Simulation summary

Within r²SCAN+rVV10, I-covered InP(110) at a coverage of 1.4 I atoms/nm², starting from the clean surface (1.47 nm² surface cell) (remark: from a provisional projection) is found to have an arithmetic mean of the I-P ICOHP over added I atoms bonded to 1 P of -4.53 eV and a mean I-P bond order (ICOBI) for added I bonded to 1 P of 0.93.